First-principles data

RuGaGe [F-43m, no. 216] | PBEsol | lowest optical phonon at the zone centre (negative if imaginary): 182.2 cm⁻¹
Ge3Si2C [P3m1] | PBEsol | volume: 18.1 Å³ per atom
full-Heusler MnPd2Sn | PBEsol (remark: without LO-TO splitting) | top optical phonon: 182 cm⁻¹
RhCuTe4 [P2/m, no. 10] | SevenNet-l3i5 (machine-learned potential) | volume: 25.2 Å³ per atom
LiSrP [P-6m2, no. 187] | CAM-B3LYP | calculated band gap: 4.11 eV
Ga2B4As3Sb3 [P3m1, no. 156] | PBEsol | bulk modulus: 93 GPa
inverse perovskite Er3InN | HSE06 | lowest optical phonon at the zone centre (negative if imaginary): 109.3 cm⁻¹
Cs4PI [R-3m, no. 166] | HSE06 | lowest optical phonon at the zone centre (negative if imaginary): 26.93 cm⁻¹
vanadium(V) fluoride (VF5) [P4/n, no. 85], under 3 GPa pressure | vdW-DF2 | lowest optical phonon at the zone centre (negative if imaginary): 91.79 cm⁻¹
Zr2AuZn [Cmmm, no. 65] | PBEsol | Poisson's ratio (Hill average): 0.356 | longitudinal speed of sound in a polycrystal: 4.218 km/s | transverse speed of sound in a polycrystal: 1.996 km/s | elastic Debye temperature: 252.9 K
LiCuAl2O4 [R-3m, no. 166], superlattice with 2/2 periodicity | MACE-MPA-0 (machine-learned potential) | energy of formation: -2.41 eV per atom
Ga5P4Sb [R3m, no. 160], under 4.5 GPa pressure | r²SCAN (remark: without LO-TO splitting) | top optical phonon: 403 cm⁻¹
TiPt6Pd [P4/mmm, no. 123], -1% (001) biaxial strain | LDA | density of states within about 0.2 eV of the Fermi level: 0.924 states/eV per atom
H4PbNCl3 [R3, no. 146], under 8 GPa pressure | PBEsol | static permittivity: 9.0
CuAgHgSiSeTe3 [P1, no. 1] | HSE06 | mean electron mass: 0.10 electron masses
TiGeO4 [Cmmm, no. 65], under 5 GPa pressure | r²SCAN (remark: without LO-TO splitting) | top optical phonon: 851 cm⁻¹